{"compound": "a-InGaZnO4 (low density, 5.24 g/cc)", "system": "O atom (bonded to 3 In; 3.32 Å from the defect) at interstitial H (charge +1; as a hydroxyl; nearest metals Ga at 2.5 Å, Zn at 2.7 Å, In at 2.9 Å, Ga at 3.0 Å and In at 3.0 Å)", "method": "r2SCAN meta-GGA", "remark": "not checked against measurements; a learned potential made the glass; without the cell's charged background, about 0.2 eV higher per unit of positive charge; with the core hole its sign may differ", "O 1s BE shift (initial state only) vs. mean O BE of the defect-free film [eV]": 0.22, "initial-state contribution to the O 1s binding energy shift, referenced to the same atom with no defect present [eV]": 0.17}